DFT results

Formula & Symmetry & Case & Functional & Lattice constant a [Å] & Lattice constant c [Å] & Mean distance from the doped site to its 6 nearest neighbours [Å] & Change in volume per atom [%] \\
\hline
YCu2Zn3 & P6/mmm, hexagonal & gold replacing copper, on 1 of 12 sublattice sites & DFT-r2SCAN & 5.130 & 4.170 & 2.631 & 1.319 \\